Computed values

Compound & Theory & Remark & Solute segregation energy from the preferred site in bulk ruthenium (negative for binding) [eV] \\
\hline
Ir diffusion along the (10-11)[1-210] symmetric tilt grain boundary in hcp Ru & r²SCAN & this method missed its lab check & 0.00 \\